r²SCAN+rVV10 gives the etch step (*O)3SiF + H2O(g) → (*O)2SiF(OH) + *OH (H2O breaking the Si-O back bond) on amorphous SiO2 with 4.1 F per nm² (at the Si that starts bonded to F at 1.56, O at 1.61, O at 1.62 and O at 1.64 Å, whose 1.62 Å bond breaks, 1.45 nm² cell) (remark: one patch of a glass that a learned potential made; one site of one small amorphous model; the surface is metastable, as it has a lower form; charges from the smooth valence density) a partial charge (Bader) on the reacting silicon at the transition state of 3.25 e and a partial charge (Bader) on the reacting hydrogen at the transition state of 0.68 e.